Computed values

Task: estimate the DFT-r2SCAN result for Nd2Ti2O5S2 (I4/mmm, No. 139).
Answer: mean Bader basin volume (Nd) 16.1 Å³, mean Bader basin volume (Ti) 7.5 Å³, mean Bader basin volume (O) 14.8 Å³ and mean Bader basin volume (S) 24.2 Å³

Q: What does r2SCAN+U give for Mg3FeAl8Si10O36 (C2, No. 5)?
A: The mean Bader basin volume (Mg) is 4.8 Å³, the mean Bader basin volume (Fe) is 10.6 Å³, the mean Bader basin volume (Al) is 3.5 Å³, the mean Bader basin volume (Si) is 2.7 Å³ and the mean Bader basin volume (O) is 17.4 Å³.

Task: estimate the DFT-r2SCAN result for intermetallic PrMgPt (P-62m, No. 189).
Answer: mean Bader basin volume (Pr) 21.9 Å³, mean Bader basin volume (Mg) 7.9 Å³ and mean Bader basin volume (Pt) 39.1 Å³

Task: estimate the r2SCAN+rVV10 result for intermetallic Sr2IrAl (R3m, No. 160).
Answer: mean Bader basin volume (Sr) 36.0 Å³, mean Bader basin volume (Ir) 45.4 Å³ and mean Bader basin volume (Al) 13.1 Å³

Q: What does r2SCAN+rVV10 give for VMoSe2S2 (P-6m2, No. 187)?
A: The mean Bader basin volume (V) is 9.1 Å³, the mean Bader basin volume (Mo) is 13.5 Å³, the mean Bader basin volume (Se) is 23.3 Å³ and the mean Bader basin volume (S) is 22.9 Å³.

Q: What does DFT-r2SCAN give for HfSiS (P4/nmm, No. 129)?
A: The mean Bader basin volume (Hf) is 12.6 Å³, the mean Bader basin volume (Si) is 17.0 Å³ and the mean Bader basin volume (S) is 20.3 Å³.

Q: What does DFT-r2SCAN give for the cesium lead oxide Cs2PbO3 (Cmcm, No. 63)?
A: The mean Bader basin volume (Cs) is 33.6 Å³, the mean Bader basin volume (Pb) is 16.8 Å³ and the mean Bader basin volume (O) is 17.3 Å³.

Task: estimate the DFT-r2SCAN result for intermetallic Sc4NiZn2Ga (R-3m, No. 166).
Answer: mean Bader basin volume (Sc) 11.8 Å³, mean Bader basin volume (Ni) 24.0 Å³, mean Bader basin volume (Zn) 22.4 Å³ and mean Bader basin volume (Ga) 25.8 Å³

Task: estimate the r2SCAN+rVV10 result for LaAgP2Se6 (P-31c, No. 163).
Answer: mean Bader basin volume (Ag) 20.4 Å³, mean Bader basin volume (La) 22.3 Å³, mean Bader basin volume (P) 15.0 Å³ and mean Bader basin volume (Se) 33.0 Å³

Q: What does r2SCAN+rVV10 give for Rb2MgPu2Se6 (C2/m)?
A: The mean Bader basin volume (Rb) is 29.2 Å³, the mean Bader basin volume (Mg) is 6.5 Å³, the mean Bader basin volume (Pu) is 19.9 Å³ and the mean Bader basin volume (Se) is 38.4 Å³.

Q: What does DFT-r2SCAN give for intermetallic Mg2Ni3Ga (R-3m, No. 166)?
A: The mean Bader basin volume (Mg) is 5.8 Å³, the mean Bader basin volume (Ni) is 17.7 Å³ and the mean Bader basin volume (Ga) is 16.4 Å³.

Task: estimate the DFT-r2SCAN result for the manganese nickel arsenide Mn2Ni9As (P4/mmm, No. 123).
Answer: mean Bader basin volume (Mn) 10.1 Å³, mean Bader basin volume (Ni) 11.1 Å³ and mean Bader basin volume (As) 14.1 Å³

Q: What does DFT-r2SCAN give for intermetallic Ba2Zn3Ga2 (C2/m, No. 12)?
A: The mean Bader basin volume (Ba) is 30.8 Å³, the mean Bader basin volume (Zn) is 22.8 Å³ and the mean Bader basin volume (Ga) is 28.0 Å³.

Task: estimate the DFT-r2SCAN result for the niobium chromium carbide Nb2Cr2C3 (C2/m, No. 12).
Answer: mean Bader basin volume (Nb) 12.9 Å³, mean Bader basin volume (Cr) 9.9 Å³ and mean Bader basin volume (C) 10.8 Å³

Task: estimate the DFT-r2SCAN result for Au7GaGe2 (Cmmm).
Answer: mean Bader basin volume (Au) 21.6 Å³, mean Bader basin volume (Ga) 12.3 Å³ and mean Bader basin volume (Ge) 15.7 Å³

Task: estimate the DFT-r2SCAN result for intermetallic Ni2Pd5 (C2/c, No. 15).
Answer: mean Bader basin volume (Ni) 11.0 Å³ and mean Bader basin volume (Pd) 15.2 Å³